Computed values

crystal	symmetry	theory	bulk modulus [GPa]
SnInCu3Se2	R-3m	PET-OMat-S (machine-learned potential)	46
YSi2TaO8	I-4	PET-OMAD-S (machine-learned potential)	227
BaAu2O2	I41/amd	PBEsol	70
Ca4GeTe5	I4	PBEsol	40